Compound & Symmetry & Case & Functional & Remark & Result \\
\hline
Zr2PtGa2 & P4/mbm, no. 127 & - & MACE-MPA-0 (machine-learned potential) & - & C44 103.9 GPa; Poisson's ratio from the Hill-averaged bulk and shear moduli 0.283; polycrystalline longitudinal elastic wave velocity v_l 4.829 km s⁻¹; aggregate shear-wave velocity V_S 2.659 km s⁻¹; θ_D^el 336.3 K \\
SrHfO3 & Cmcm, no. 63 & Mg substituting for Sr (Mg_Sr) (4-fold site), 1 in every 8 substituted & optB88-vdW & doubtful: it includes the strain energy of another functional's geometry & energy of substitution 2.4 eV \\
V2Se3 & P2_1/m, no. 11 & - & PBEsol & - & N(E) within ~0.4 eV of E_F 0.707 states/eV per atom \\
Cr3Fe & R-3m, no. 166 & - & MACE-MPA-0 (machine-learned potential) & - & mean atomic volume 12 Å^3/atom \\
MgHg2ZnTe4 & P3m1 & Ag substituting for Zn, 1 in 4 & LDA & doubtful: it includes the strain energy of another functional's geometry & energy of substitution 0.9 eV \\
TiSnS4 & P2221 & Al substituting for Sn, 1 in 4 & rMS-RPBEl & doubtful: it relaxed to a cell whose proportions differ from the given one's by over 8% & total spin magnetic moment of the cell 0.999 μ_B; largest local magnetic moment (spin contribution) 0.302 μ_B \\
CdBe2SeS2 & Cc, no. 9 & - & PBEsol & - & mean atomic volume 18 Å^3/atom \\
Zr5TiN6 & P-3m1, no. 164 & neutral antisite Ti on the Zr sublattice (Ti_Zr) (site 1 of 3), calculated in a cell of 36 atoms & mBEEF & - & N(E) within ~0.4 eV of E_F 0.353 states/eV per atom \\